DFT results

At the r2SCAN meta-GGA level, Ta₇Si (C2/m) shows an average volume per atom of 17 Å³ per atom.

At the r2SCAN+rVV10 level, TaIrSe4 (Pmn21) shows a formation energy from the elements of -0.7 eV atom⁻¹.